{"compound": "amorphous Si0.7B0.16Mg0.14O0.532N0.832", "method": "r2SCAN", "remark": "a learned potential made the glass", "static dielectric constant": 7.80}
{"compound": "amorphous As18Sb31Se10S41", "method": "r²SCAN+rVV10", "remark": "a learned potential made the glass", "density (d) [g/cm3]": 4.287, "Young's modulus E [GPa]": 18.9, "⟨CN⟩": 2.55, "avg. bond length [Å]": 2.507, "formation energy [eV/atom]": -0.129}
{"compound": "amorphous 94Y2O3·6Nb2O5", "method": "r²SCAN with HSE06's shift", "remark": "a learned potential made the glass", "theoretical Tauc gap [eV]": 4.56, "index of refraction at 633 nm": 2.002}
{"compound": "amorphous Ge27Te34Se39", "method": "r²SCAN+rVV10", "remark": "a learned potential made the glass", "density (d) [g/cm3]": 4.788, "Young's modulus E [GPa]": 17.8, "⟨CN⟩": 2.56, "avg. bond length [Å]": 2.510, "formation energy [eV/atom]": -0.0808}
{"compound": "amorphous Hf0.68Zr0.32O1.687N0.209", "method": "r2SCAN", "remark": "a learned potential made the glass", "static dielectric constant": 22.6}
{"compound": "amorphous Ge22Sb9Te45Se24", "method": "r²SCAN with HSE06's shift", "remark": "a learned potential made the glass", "index of refraction at 1550 nm": 3.828}
{"compound": "amorphous Hf35Al31Si26Zr8 oxide", "method": "r²SCAN with HSE06's shift", "remark": "a learned potential made the glass", "theoretical Tauc gap [eV]": 5.81, "index of refraction at 633 nm": 1.816}
{"compound": "amorphous 41.8Al2O3·58.2HfO2", "method": "r2SCAN", "remark": "a learned potential made the glass", "static dielectric constant": 12.9}
{"compound": "amorphous Ge30Si10Se22.8S37.2", "method": "HSE06", "remark": "a learned potential made the glass", "theoretical electronic band gap ignoring tail states [eV]": 2.54}
{"compound": "amorphous 56.2Al2O3·43.8ZrO2", "method": "r²SCAN with HSE06's shift", "remark": "a learned potential made the glass", "theoretical Tauc gap [eV]": 5.48, "index of refraction at 633 nm": 1.856}
{"compound": "amorphous 87.6SiO2·9P2O5·3.4Al2O3", "method": "r2SCAN", "remark": "a learned potential made the glass", "static dielectric constant": 3.77}
{"compound": "amorphous Si0.71Y0.29O1.237N0.412", "method": "r²SCAN with HSE06's shift", "remark": "a learned potential made the glass", "theoretical Tauc gap [eV]": 5.15, "index of refraction at 633 nm": 1.780}